compound  symmetry  case  functional  remark  result
β-Si3N4  -  complex formed by a C atom occupying a N lattice site and a N vacancy (C(N)–V(N)), on the N site with 3 Si neighbours at a mean 1.73 Å and the N site with 3 Si neighbours at a mean 1.74 Å, net spin 0 μB at charge +2 and 1 μB at charge +1, in a metastable form at charge +1  DD-r2SCAN  one charge is never the lowest (negative U); such values missed their lab check  emission linewidth at 0 K for electron capture by the +2 charge state 0.64 eV
alpha-GaN  -  complex formed by a P atom occupying a N lattice site and interstitial F (P(N)–F(i)), net spin 0 μB at charge +3 and 1 μB at charge +2, in a metastable form at charge +3  r²SCAN  it has rearranged away from the named sites; one charge is never the lowest (negative U); one charge would lose its carrier to a band; such values missed their lab check  emission linewidth at 0 K for electron capture by the +3 charge state 0.39 eV
α-Al2O3  R-3c  interstitial Mo, net spin 3 μB at charge +3 and 2 μB at charge +2  r²SCAN  the same atoms are lower as another defect; such values missed their lab check  emission linewidth at 0 K for electron capture by the +3 charge state 0.74 eV
4H-SiC  P63mc  Ga on Si's site next to a vacancy of Si, on the hexagonal site of Si and the hexagonal site of Si, net spin 1 μB at charge 0 and 2 μB at charge -1, in a metastable form at charge -1  r²SCAN  the same atoms are lower as another defect; may be a broken-symmetry spin state; the spin is unsure; the pair isn't bound at some charges; such values missed their lab check  emission linewidth at 0 K for electron capture by the 0 charge state 0.32 eV
bixbyite In2O3  Ia-3  Os on In's site, on the In site with 6 O neighbours at a mean 2.18 Å, net spin 3 μB at charge +2 and 2 μB at charge +1  r²SCAN  the host also self-traps holes; such values missed their lab check  PL FWHM (0 K, hole capture, initial charge +1) 0.43 eV
ZrHfO4  Pc  Ag atom occupying a Hf lattice site (Ag(Hf)), net spin 1 μB at charge -2 and 0 μB at charge -3  DD-r2SCAN  the host also self-traps holes; such values missed their lab check  PL FWHM (0 K, hole capture, initial charge -3) 0.53 eV
cuprite (Cu2O)  -  Mg atom occupying a Cu lattice site (Mg(Cu)), net spin 0 μB at charge +1 and 1 μB at charge 0  DD-r2SCAN  it has rearranged away from the named sites; such values missed their lab check  emission linewidth at 0 K for electron capture by the +1 charge state 0.13 eV; PL FWHM (0 K, hole capture, initial charge 0) 0.16 eV
ZnGaInO4  P2/m  complex formed by a W atom occupying an In lattice site and interstitial F (W(In)–F(i)), with its cations ordered, on the In site with 6 O neighbours at a mean 2.19 Å, net spin 0 μB at charge +2 and 1 μB at charge +1, in a metastable form at charge +1  DD-r2SCAN  such values missed their lab check  PL FWHM (0 K, hole capture, initial charge +1) 0.46 eV
monoclinic Ga2O3  -  Au atom occupying a Ga lattice site (Au(Ga)), on the Ga site with 6 O neighbours at a mean 2.00 Å, net spin 0 μB at charge 0 and 1 μB at charge -1  HISS  the host also self-traps holes; such values missed their lab check  PL FWHM (0 K, hole capture, initial charge -1) 0.59 eV
tetragonal TiSrO3  I4/mcm  Tc atom occupying a Ti lattice site (Tc(Ti)), net spin 3 μB at charge 0 and 2 μB at charge -1  r²SCAN  one charge would lose its carrier to a band; depends on the cell's size; may include a distortion of the host itself; such values missed their lab check  PL FWHM (0 K, hole capture, initial charge -1) 0.40 eV
anatase TiO2  -  Bi atom occupying a Ti lattice site (Bi(Ti)), net spin 0 μB at charge +1 and 1 μB at charge 0  HISS  one charge is never the lowest (negative U); the host also self-traps holes; such values missed their lab check  PL FWHM (0 K, hole capture, initial charge 0) 0.65 eV
monoclinic ZrO2  -  Sn atom occupying a Zr lattice site (Sn(Zr)), net spin 1 μB at charge -1 and 0 μB at charge -2  HISS  one charge is never the lowest (negative U); the host also self-traps holes; such values missed their lab check  PL FWHM (0 K, hole capture, initial charge -2) 0.60 eV
monoclinic HfO2  P2_1/c  complex formed by a Ca atom occupying a Hf lattice site and an O vacancy (Ca(Hf)–V(O)), on the O site with 3 Hf neighbours at a mean 2.08 Å, net spin 0 μB at charge +2 and 1 μB at charge +1, in a metastable form at charge +1  DD-r2SCAN  one charge is never the lowest (negative U); the host also self-traps holes; such values missed their lab check  PL FWHM (0 K, hole capture, initial charge +1) 0.51 eV
bixbyite Y2O3  -  Ni atom occupying an Y lattice site (Ni(Y)), on the Y site with 6 O neighbours at a mean 2.28 Å, net spin 2 μB at charge -1 and 1 μB at charge -2, in a metastable form at charge -2  DD-r2SCAN  one vibration describes it poorly; the host also self-traps holes; such values missed their lab check  PL FWHM (0 K, hole capture, initial charge -2) 0.47 eV
hexagonal La2O3  P-3m1  C on O's site, net spin 1 μB at charge +5 and 0 μB at charge +4, in a metastable form at charge +4  DD-r2SCAN  one charge is never the lowest (negative U); an unsure charge correction; such values missed their lab check  emission linewidth at 0 K for electron capture by the +5 charge state 0.53 eV
diamond cubic Si  Fd-3m  Au on Si's site next to interstitial vanadium (V, which isn't a vacancy), net spin 1 μB at charge +1 and 2 μB at charge 0  DD-r2SCAN  may be a broken-symmetry spin state; such values missed their lab check  emission linewidth at 0 K for electron capture by the +1 charge state 0.05 eV; PL FWHM (0 K, hole capture, initial charge 0) 0.07 eV
zinc-blende GaAs  -  complex formed by a S atom occupying an As lattice site and a Ga vacancy (S(As)–V(Ga)), net spin 2 μB at charge 0 and 1 μB at charge -1  HISS  the spin is unsure; such values missed their lab check  PL FWHM (0 K, hole capture, initial charge -1) 0.10 eV
C  Fd-3m  Na on C's site, net spin 2 μB at charge -1 and 1 μB at charge -2  DD-r2SCAN  the spin is unsure; such values missed their lab check  emission linewidth at 0 K for electron capture by the -1 charge state 0.16 eV; PL FWHM (0 K, hole capture, initial charge -2) 0.15 eV
zinc-blende AlAs  -  Al-on-As antisite (Al(As)), net spin 2 μB at charge 0 and 1 μB at charge -1  HSE06  such values missed their lab check  emission linewidth at 0 K for electron capture by the 0 charge state 0.17 eV; PL FWHM (0 K, hole capture, initial charge -1) 0.18 eV
CuAu-I ordered InGaAs2  P-4m2  Ru on Ga's site, net spin 0 μB at charge +1 and 1 μB at charge 0  DD-r2SCAN  such values missed their lab check  PL FWHM (0 K, hole capture, initial charge 0) 0.12 eV
BN  F-43m  Mn atom occupying a B lattice site (Mn(B)), net spin 3 μB at charge +1 and 4 μB at charge 0, in a metastable form at charge +1  r²SCAN  a lower electronic state was found; such values missed their lab check  emission linewidth at 0 K for electron capture by the +1 charge state 0.52 eV; PL FWHM (0 K, hole capture, initial charge 0) 0.51 eV
alpha-quartz SiO2  -  complex formed by a C atom occupying an O lattice site and interstitial K (C(O)–K(i)), net spin 2 μB at charge +1 and 1 μB at charge 0, in a metastable form at charge 0  HSE06  such values missed their lab check  PL FWHM (0 K, hole capture, initial charge 0) 0.62 eV
2H-AlN  -  complex formed by a Ga atom occupying an Al lattice site and a N vacancy (Ga(Al)–V(N)), net spin 1 μB at charge 0 and 0 μB at charge -1, in a metastable form at charge 0  r²SCAN  a lower electronic state was found; such values missed their lab check  PL FWHM (0 K, hole capture, initial charge -1) 0.52 eV
rhombohedral AlLaO3  -  Sb atom occupying an Al lattice site (Sb(Al)), net spin 1 μB at charge +1 and 0 μB at charge 0  HISS  one charge is never the lowest (negative U); such values missed their lab check  PL FWHM (0 K, hole capture, initial charge 0) 0.59 eV